compound; system; method; remark; result
amorphous InGaZnO_x (In/Ga/Zn molar ratio 2/1/1); "O atom (bonded to 4 In; 2.75 Å from the defect) at an O vacancy holding one H (charge +1; as H on metal; the missing O was bonded to 3 In and 1 Ga; nearest metals In at 2.0 Å, Ga at 2.0 Å, In at 2.7 Å, In at 3.3 Å and Ga at 3.6 Å)"; LAK on r²SCAN geometries; "such values missed their lab check; a learned potential made the glass; the sign means little, as η is near 1"; ¹⁷O quadrupole coupling constant (C_Q) 1.68 MHz
regular Al-O bond near the interface of Al2O3 on GaN(0001); 1.6 Å into the amorphous Al2O3 from interface 1, the Ga face, (0001), of GaN against Al2O3, total charge 0, reaction: among the atoms of Al-O + HF, a step that breaks O-Al, Al-O and O-Al and forms Ga-O, O-Al, O-Al, O-Al, Al-O and Al-F; r2SCAN; "one path at one site in one model; not checked against measurements"; "energy of the initial state with respect to the neutral site plus free HF 0.25 eV; final-state energy on the reaction path, measured from the unreacted neutral site and isolated HF 0.03 eV"
rhombohedral indium monoselenide; oxygen on the selenium site, substitutional site 3a, coordination number 3 with In ligands, mean bond length at the site 2.65 Å; r²SCAN+rVV10; -; Q_Bader(O), q = 0 -1.25 e
hydrogenated amorphous silicon nitride (SiN:H) with 20% H (modelled as Si44N62H26); reaction Si-H + HF → Si-F + H2 of one molecule with one Si-H bond, at one 1.48 Å bond picked for a low transition state, with the attacked Si bonded to H at 1.48, N at 1.71, N at 1.76 and N at 1.79 Å, and the leaving H to 1 Si; r²SCAN+rVV10; "not checked against measurements; the glass is a bond-switching model"; relative energy ΔE of the reactant complex (free gas + empty glass = 0) -0.93 eV
PSG with a 1:8 P:Si atomic ratio (modeled as Si32P4O74); reaction Si-O + HF → Si-F + H-O of one molecule with one Si-O bond, at a representative 1.6 Å Si–O bond, attacked Si coordinated by 4 O, leaving O by 2 Si, Si–O–Si angle 156°, before adsorption of the molecule; r²SCAN+rVV10; the glass is a bond-switching model; "Bader charge on the attacked Si atom 3.28 e; Bader effective charge of the departing O atom -1.64 e"
amorphous HfO2 with 6.7 OH/nm²; "reaction O-H* + MoO2Cl2 → O-MoO2Cl* + HCl at a full inhibitor layer of acetylacetone (enol) (bound by Hacac + OH* → C5H7O2* + H2O; 3.3 per nm²), 1.19 nm² surface unit cell, gas-phase pressure of 10 Pa"; transition-state theory on rev-vdW-DF2//r²SCAN+rVV10; "not checked against measurements; from a constrained structure, not a true saddle; one patch of a glass that a learned potential made; with estimated vibrations"; "base-10 logarithm of the per-site net rate in s⁻¹ at 250 °C, assuming no competing reactions -5.5; base-10 logarithm of the per-site net rate in s⁻¹ at 400 °C, assuming no competing reactions -4.5; base-10 logarithm of the per-site net rate in s⁻¹ at 550 °C, assuming no competing reactions -3.8"
SiCl2/Rh(111), clean surface; coverage 1.01 per nm², reacted: split into SiCl (on Rh) and Cl (on Rh), 1 Si-Cl bond opened; vdW-DF2; "the same calculation in r2SCAN+rVV10 missed its lab check; other products may be lower"; reactive chemisorption energy, gas-phase reference (negative = exothermic) -2.85 eV
gaseous Mo(NtBu)2Br; name: bromobis(tert-butylimido)molybdenum; ωB97X-D3(BJ); -; "stockholder (Hirshfeld) charge on Mo 0.61 e; Hirshfeld charge on each tert-butylimido ligand -0.17 e; stockholder (Hirshfeld) charge on Br -0.26 e; Hirshfeld spin population on the Mo atom 1.01; Hirshfeld spin population on each tert-butylimido ligand -0.01; Hirshfeld spin population on the Br atom 0.02"
free-standing TiO2(101) thin film (rutile, P42/mnm, 5 cation layers); clean surface; r²SCAN+rVV10; not checked against measurements; "γ_surf (mean of both faces) 1.51 J/m2; absolute difference in E_vac between the top and bottom surfaces 0.01 eV"
H2O on the Al/Sc-terminated (111) surface of Al3Sc; -; rev-vdW-DF2; -; "shortest O–Sc bond length between adsorbate and surface 2.30 Å; O–H bond distance in the adsorbate 0.98 Å"
the reaction CCH2OH* → CCHOH* + H* on Ru(0001); -; optB88-vdW//rev-vdW-DF2; not checked against measurements; surface reaction energy ΔE, each adsorbate in its own cell -0.37 eV
(100) surface of HfF4 with one extra HfF4 unit; reaction HfCl* + 3 F* → HfF3Cl(g) at the added Hf atom (originally bonded to 6 F), 1.52 nm² surface cell; r²SCAN+rVV10; not checked against measurements; energy change on desorption of the etch product 2.04 eV
β-gallium oxide; oxygen vacancy defect, 3-fold Ga-coordinated O site, mean distance 1.87 Å, total magnetic moment 1 μB for q = +1 and 0 μB for q = 0, metastable configuration for q = +1; HSE06; "one charge is never the lowest (negative U); such energies were too low in their lab check"; "vertical emission energy for recombination of a conduction band electron with the defect in charge state +1 0.81 eV; E_opt (vertical), electron photoionization to the conduction band from charge 0 3.46 eV"
single gas-phase pair of neutral Cu and I atoms; lowest of the calculated electronic states; scalar-relativistic r²SCAN; -; ε_HOMO(R = 2.2 Å) -5.88 eV
amorphous InGaZnO4 with 6.9 OH per nm²; "reaction O-In(acac)2* + H2O → O-In(OH)(acac)* + Hacac (co-reactant's ligand exchange; following O-H* + In(acac)3 → O-In(acac)2* + Hacac; the grafted In is bonded to two O of the surface), 1.16 nm² cell"; ωB97M-V//r²SCAN+rVV10; "r2SCAN+rVV10 missed its lab check on barriers; a higher saddle may lie on the way; one patch of a glass that a learned potential made"; "forward reaction barrier from the adsorbed state 1.04 eV; TS energy vs. separated reactants 0.12 eV; reverse activation energy from an intermediate 0.12 eV; overall reaction barrier, maximum energy rise from any state to a subsequent state, including product desorption 2.25 eV"
reaction CHC* → C2* + H* on Si-terminated ZrSi2(021) (axes c < a < b); -; harmonic transition-state theory on optB88-vdW//rev-vdW-DF2; the same calculation in rev-vdW-DF2 missed its lab check on barriers; "log10 k_fwd (s⁻¹) at 200 °C 1.1; log10 k_fwd (s⁻¹) at 300 °C 3.2; log10 k_fwd (s⁻¹) at 400 °C 4.7; log10 of the reverse rate coefficient in s⁻¹ per surface site at 300 °C, for unit coverages of the reacting species 1.6"